{"formula": "amorphous indium gallium oxide with an atomic In:Ga ratio of 1:1", "case": "O atom (bonded to 2 In and 2 Ga at 1.85 to 2.35 Å), defect-free, quenched sample 2", "xc": "HSE06 on r²SCAN geometries", "remark": "such values missed their lab check; a learned potential made the glass", "¹⁷O C_Q [MHz]": -2.12}
{"formula": "Br⁺ fragment ion production via e⁻ + MoBr(CO)2 → Mo(CO)2 + Br⁺ + 2e⁻ in the gas phase", "xc": "CCSD(T)//ωB97X-D3(BJ)", "remark": "not checked against measurements; a ground state's spin is unsure", "0 K thermochemical threshold energy [eV]": 15.40}
{"formula": "IGZO", "sg": "P2/m", "case": "rhodium-on-gallium substitution (Rh_{Ga}), with its cations ordered, net spin 2 μB at charge 0 and 1 μB at charge -1", "xc": "DFT-HSE06", "remark": "from an extrapolated curve; such barriers missed their lab check, and real ones can be far lower", "classical barrier for hole capture at charge state -1 (configuration-coordinate diagram) [eV]": 1.07}
{"formula": "surface reaction MoI4(ads) + SiCl3(ads) → MoI3(ads) + SiCl3I(ads) on Si-terminated tetragonal MoSi2(112)", "xc": "harmonic transition-state theory on rev-vdW-DF2", "remark": "this method missed its lab check on barriers; the surface itself rearranges; only an estimate, as no saddle converged", "log10(kf/s⁻¹) at 200 °C, per site at unit coverages": 0.3, "log10(kf/s⁻¹) at 300 °C, per site at unit coverages": 2.4, "log10(kf/s⁻¹) at 400 °C, per site at unit coverages": 3.9, "log10 of the reverse rate constant in s⁻¹ at 300 °C, per site at unit coverages": -0.3}
{"formula": "Si (Fd-3m) with Te on 0.781% of the Si sites (3.9×10²⁰ cm⁻³)", "case": "periodic array of neutral dopants, at the undoped r2SCAN lattice, no spin-orbit coupling", "xc": "DFT-r2SCAN", "remark": "not checked against measurements", "computed energy gap of the pure host crystal [eV]": 0.779}
{"formula": "anatase TiO2", "case": "(001) film at 0% biaxial strain, space group I41/amd, the ideal anatase cell's axes a ≤ b", "xc": "PBEsol on r²SCAN+rVV10 geometries", "remark": "not checked against measurements", "average titanium Born charge along a [e]": 6.56, "mean Born effective charge Z*bb of Ti [e]": 6.56, "mean Ti Born charge Z* parallel to the c axis [e]": 5.73, "average oxygen Born charge along a [e]": -3.28, "mean Born effective charge Z*bb of O [e]": -3.28, "mean O Born charge Z* parallel to the c axis [e]": -2.87}
{"formula": "silicon", "case": "interstitial hafnium (Hf_{i}), net spin 3 μB at charge +1 and 2 μB at charge 0", "xc": "r²SCAN + one-dimensional multiphonon theory with HSE06 coupling", "remark": "the spin is unsure; from an extrapolated curve; other routes probably dominate; such values missed their lab check badly, and real capture can be far faster", "direct non-radiative multiphonon capture cross-section for electrons at room temperature, defect initially in charge state +1 [cm²]": 2e-14}
{"formula": "baddeleyite (zirconium oxide)", "case": "oxygen self-interstitial (O_{i}), charge -1, spin 1/2, about C1 symmetry, nucleus: Zr with 7 O at 2.06 to 2.29 Å, 3.19 Å from the atom with the most spin", "xc": "DFT-HSE06", "remark": "this charge is never the stable one; the sign means little, as η is near 1", "⁹¹Zr quadrupole coupling constant CQ [MHz]": -21.0, "EFG asymmetry (Vxx − Vyy)/Vzz": 0.94}
{"formula": "antipolar orthorhombic (Pbca) ZrO2 with Si on 3.12% of the cation sites", "case": "stress-free, one quasi-random Zr31SiO64 cell", "xc": "r²SCAN+rVV10", "volume per cation [Å³]": 33.44}
{"formula": "pristine (100) surface of TiN", "case": "reaction Mo(cht)(CO)3 → C10H7MoO3* + H* (by C-H scission, with the H going to the surface's N; Mo(cht)(CO)3 = tricarbonyl(cycloheptatriene)molybdenum), 1.16 nm² cell, gas at 10 Pa", "xc": "transition-state theory on rev-vdW-DF2//r²SCAN+rVV10", "remark": "this method missed its lab check on sticking probabilities; the adsorbed molecule has a nearly broken bond; with estimated vibrations", "lg(k/s⁻¹) for the reaction starting from the adsorbed state, 250 °C": -4.4}
{"formula": "bilayer of WSSe (Se-W-S from the bottom) on WSSe (S-W-Se from the bottom) midway between AbA BcB and AbA CaC stacking", "case": "sites lettered from the bottom, anions in capitals, in an applied vertical field D/ε0, positive upward, atoms held fixed", "xc": "r²SCAN+rVV10", "remark": "not checked against measurements", "relative energy with respect to AbA BcB stacking at a field of -2 V/nm [meV per unit cell]": 13.02, "relative energy with respect to AbA BcB stacking at a field of -1 V/nm [meV per unit cell]": 12.85, "relative energy with respect to AbA BcB stacking at a field of -0.4 V/nm [meV per unit cell]": 12.75, "relative energy with respect to AbA BcB stacking at a field of 0 V/nm [meV per unit cell]": 12.68, "relative energy with respect to AbA BcB stacking at a field of 0.4 V/nm [meV per unit cell]": 12.61, "relative energy with respect to AbA BcB stacking at a field of 1 V/nm [meV per unit cell]": 12.50}
{"formula": "(101) face of alpha-cristobalite SiO2 carrying 4.9 hydroxyls per square nanometre as single silanols", "case": "N atom (in C9H17N2O3Zr; bonded to 2 C and Zr; accepting an H bond from O; one of 2 alike) of the adsorbed product of the step O-Zr(C5H5)(NMe2)2* + O3 → O-Zr(C5H5)(NMe2)(NMeCH2-OOOH)* (earlier: ZrCp(NMe2)3 binds at O-H and loses NMe2 as HNMe2), coverage 0.61 per nm²", "xc": "HSE06 ΔSCF on r²SCAN+rVV10 geometries", "remark": "not checked against measurements; the product may have lower forms", "ΔBE(N 1s) relative to N bound to 2 C and Zr in CpZr(NMe2)3 vapor [eV]": 0.82}